Simulation summary

## hexagonal La$_{2}$O$_{3}$, interstitial platinum ($\mathrm{Pt_{i}}$) diffusion, path: the lowest for long-range travel within one plane, charge +2
HSE06 results
remark: not checked against measurements
E$_{mig}$: 2.01 eV

## diffusion of the pair of substitutional Cu and a vacancy on Si sites in bulk MnP-type NiSi
PBEsol results
remark: not checked against measurements
E$_{mig}$: 1.14 eV

## TiN (Fm-3m), Os migration by the interstitial mechanism
PBEsol on r2SCAN geometries results
remark: not checked against measurements
barrier to long-range 3D migration: 0.94 eV
highest saddle-point energy along the Os diffusion path relative to bulk Os: 11.99 eV

## RuSi (Pm$\bar{3}$m), interstitial gold ($\mathrm{Au_{i}}$) diffusion
PBEsol on r2SCAN geometries results
remark: not checked against measurements; sensitive to the numerical settings
barrier to long-range 3D migration: 1.11 eV
highest saddle-point energy along the Au diffusion path relative to bulk Au: 9.57 eV

## AuAl2 (Fm-3m), Ag migration by the vacancy mechanism, on Al's site, paired with a vacancy of Al
r²SCAN results
remark: not checked against measurements; activation energies built on it missed their lab check
barrier to long-range 3D migration: 1.04 eV
energy of the highest solute–vacancy exchange transition state above the lowest-energy solute–vacancy pair: 0.68 eV

## diffusion of the pair of substitutional Mn and a vacancy on Si sites along the (114)[1-10] symmetric tilt grain boundary in C11b MoSi2
r²SCAN results
remark: not checked against measurements; a path might leave an antisite behind
E$_{m}$ along [22$\bar{1}$]: 4.91 eV
minimum migration barrier over directions, relative to the bulk value: 1.17 eV
migration barrier in the easiest direction minus the bulk's, plus the segregation energy: -2.30 eV

## Ta$_{2}$C (P$\bar{3}$m1), bismuth diffusing by the vacancy mechanism, on Ta's site, paired with a vacancy of Ta
r²SCAN results
remark: not checked against measurements; activation energies built on it missed their lab check
E$_{m}$ in the (001) plane: 5.62 eV
upper-bound activation energy for migration in three dimensions: 7.77 eV
energy of the highest solute–vacancy exchange transition state above the lowest-energy solute–vacancy pair: 5.62 eV

## sphalerite (ZnS), interstitial ruthenium ($\mathrm{Ru_{i}}$) diffusion, path: the lowest for long-range travel, charge 0
PBEsol results
remark: not checked against measurements
E$_{mig}$: 0.62 eV
migration volume (positive if pressure raises the barrier): 8.4 Å3
strain derivative of the migration barrier for biaxial strain in the (001) plane (tensile positive), minimum over orientations: -42 meV/%
highest slope of migration energy vs. tensile biaxial strain in the (001) plane among hop orientations: -14 meV/%
lower limit over orientations of the slope of hopping barrier versus tensile strain, uniaxial loading along [110]: -42 meV/%
max. dE_m/dε over orientations (uniaxial stress ∥ [110], tensile ε > 0): 0 meV/%